First-principles data

According to Boltzmann equation in r²SCAN, with Cd's mass set to 200.6, Cd3BeTe4 (P-43m) (temperature: 300, mass of: Cd, mass: 200.6) has an off-diagonal share of the phonon thermal conductivity at 300 K from r2SCAN Boltzmann transport with one atomic species assigned a different mass of 2.29 %, a relative weight of four-phonon processes in the scattering of heat-conducting phonons at 300 K after changing the mass of one atomic species (r2SCAN Boltzmann transport) of 20.2 %, a κ-weighted median phonon MFP at 300 K with mass substitution on one element (Boltzmann transport, r2SCAN meta-GGA) of 78.2 nm, an a-axis lattice thermal conductivity κ_lat at 300 K with mass substitution on one element (r2SCAN, phonon BTE) of 3.61 W/m·K, a κ_L along b at 300 K (r2SCAN, phonon BTE, modified mass for one element) of 3.61 W/m·K and a r²SCAN Boltzmann transport lattice thermal conductivity κ_lat along c at 300 K with an artificial mass for one element of 3.61 W/m·K.
At the Boltzmann equation in r²SCAN, with Be's mass set to 36 level, BeB2C2 (Pmmn) (temperature: 300, mass of: Be, mass: 36.0) shows an off-diagonal share of the phonon thermal conductivity at 300 K from r2SCAN Boltzmann transport with one atomic species assigned a different mass of 1.31 %, a relative weight of four-phonon processes in the scattering of heat-conducting phonons at 300 K after changing the mass of one atomic species (r2SCAN Boltzmann transport) of 3.3 %, a κ-weighted median phonon MFP at 300 K with mass substitution on one element (Boltzmann transport, r2SCAN meta-GGA) of 29.4 nm, an a-axis lattice thermal conductivity κ_lat at 300 K with mass substitution on one element (r2SCAN, phonon BTE) of 64.27 W/m·K, a κ_L along b at 300 K (r2SCAN, phonon BTE, modified mass for one element) of 32.18 W/m·K and a r²SCAN Boltzmann transport lattice thermal conductivity κ_lat along c at 300 K with an artificial mass for one element of 58.54 W/m·K.
At the Boltzmann equation in r²SCAN, with Te's mass set to 74.9 level, ZnInAsTe (R3m) (temperature: 300, mass of: Te, mass: 74.9) shows an off-diagonal share of the phonon thermal conductivity at 300 K from r2SCAN Boltzmann transport with one atomic species assigned a different mass of 0.54 %, a relative weight of four-phonon processes in the scattering of heat-conducting phonons at 300 K after changing the mass of one atomic species (r2SCAN Boltzmann transport) of 13.5 %, a κ-weighted median phonon MFP at 300 K with mass substitution on one element (Boltzmann transport, r2SCAN meta-GGA) of 180.6 nm, an a-axis lattice thermal conductivity κ_lat at 300 K with mass substitution on one element (r2SCAN, phonon BTE) of 13.58 W/m·K, a κ_L along b at 300 K (r2SCAN, phonon BTE, modified mass for one element) of 13.58 W/m·K and a r²SCAN Boltzmann transport lattice thermal conductivity κ_lat along c at 300 K with an artificial mass for one element of 10.82 W/m·K.
At the Boltzmann equation in r²SCAN, with Mg's mass set to 112.4 level, MgCd2S3 (Cmc2_1) (temperature: 300, grain: 20, mass of: Mg, mass: 112.4) shows an off-diagonal share of the phonon thermal conductivity at 300 K from r2SCAN Boltzmann transport with one atomic species assigned a different mass of 0.98 %, a relative weight of four-phonon processes in the scattering of heat-conducting phonons at 300 K after changing the mass of one atomic species (r2SCAN Boltzmann transport) of 26.4 %, a κ-weighted median phonon MFP at 300 K with mass substitution on one element (Boltzmann transport, r2SCAN meta-GGA) of 147.9 nm, an a-axis lattice thermal conductivity κ_lat at 300 K with mass substitution on one element (r2SCAN, phonon BTE) of 11.01 W/m·K, a κ_L along b at 300 K (r2SCAN, phonon BTE, modified mass for one element) of 11.71 W/m·K and a r²SCAN Boltzmann transport lattice thermal conductivity κ_lat along c at 300 K with an artificial mass for one element of 12.68 W/m·K.
At the Boltzmann equation in r²SCAN, with Ba's mass set to 87.6 level, BaZn2BeO4 (I-42m) (temperature: 300, grain: 20, mass of: Ba, mass: 87.6) shows an off-diagonal share of the phonon thermal conductivity at 300 K from r2SCAN Boltzmann transport with one atomic species assigned a different mass of 7.69 %, a relative weight of four-phonon processes in the scattering of heat-conducting phonons at 300 K after changing the mass of one atomic species (r2SCAN Boltzmann transport) of 6.0 %, a κ-weighted median phonon MFP at 300 K with mass substitution on one element (Boltzmann transport, r2SCAN meta-GGA) of 22.1 nm, an a-axis lattice thermal conductivity κ_lat at 300 K with mass substitution on one element (r2SCAN, phonon BTE) of 5.52 W/m·K, a κ_L along b at 300 K (r2SCAN, phonon BTE, modified mass for one element) of 5.52 W/m·K and a r²SCAN Boltzmann transport lattice thermal conductivity κ_lat along c at 300 K with an artificial mass for one element of 4.11 W/m·K.
According to Boltzmann equation in r²SCAN+rVV10, with Mg's mass set to 112.4, chalcopyrite magnesium silicon arsenide (I-42d) (temperature: 300, mass of: Mg, mass: 112.4) has an off-diagonal share of the phonon thermal conductivity at 300 K from r2SCAN Boltzmann transport with one atomic species assigned a different mass of 1.05 %, a relative weight of four-phonon processes in the scattering of heat-conducting phonons at 300 K after changing the mass of one atomic species (r2SCAN Boltzmann transport) of 8.9 %, a κ-weighted median phonon MFP at 300 K with mass substitution on one element (Boltzmann transport, r2SCAN meta-GGA) of 231.5 nm, an a-axis lattice thermal conductivity κ_lat at 300 K with mass substitution on one element (r2SCAN, phonon BTE) of 10.42 W/m·K, a κ_L along b at 300 K (r2SCAN, phonon BTE, modified mass for one element) of 10.42 W/m·K and a r²SCAN Boltzmann transport lattice thermal conductivity κ_lat along c at 300 K with an artificial mass for one element of 9.34 W/m·K.
According to Boltzmann equation in r²SCAN+rVV10, with As's mass set to 31, chalcopyrite BeSiAs2 (I-42d) (temperature: 300, mass of: As, mass: 31.0) has an off-diagonal share of the phonon thermal conductivity at 300 K from r2SCAN Boltzmann transport with one atomic species assigned a different mass of 0.32 %, a relative weight of four-phonon processes in the scattering of heat-conducting phonons at 300 K after changing the mass of one atomic species (r2SCAN Boltzmann transport) of 6.4 %, a κ-weighted median phonon MFP at 300 K with mass substitution on one element (Boltzmann transport, r2SCAN meta-GGA) of 861.2 nm, an a-axis lattice thermal conductivity κ_lat at 300 K with mass substitution on one element (r2SCAN, phonon BTE) of 109.81 W/m·K, a κ_L along b at 300 K (r2SCAN, phonon BTE, modified mass for one element) of 109.81 W/m·K and a r²SCAN Boltzmann transport lattice thermal conductivity κ_lat along c at 300 K with an artificial mass for one element of 108.97 W/m·K.
According to Boltzmann equation in r²SCAN, with In's mass set to 27, MgIn10O16 (R3m) (temperature: 300, mass of: In, mass: 27.0) has an off-diagonal share of the phonon thermal conductivity at 300 K from r2SCAN Boltzmann transport with one atomic species assigned a different mass of 9.27 %, a relative weight of four-phonon processes in the scattering of heat-conducting phonons at 300 K after changing the mass of one atomic species (r2SCAN Boltzmann transport) of 5.2 %, a κ-weighted median phonon MFP at 300 K with mass substitution on one element (Boltzmann transport, r2SCAN meta-GGA) of 53.7 nm, an a-axis lattice thermal conductivity κ_lat at 300 K with mass substitution on one element (r2SCAN, phonon BTE) of 10.79 W/m·K, a κ_L along b at 300 K (r2SCAN, phonon BTE, modified mass for one element) of 10.79 W/m·K and a r²SCAN Boltzmann transport lattice thermal conductivity κ_lat along c at 300 K with an artificial mass for one element of 8.17 W/m·K.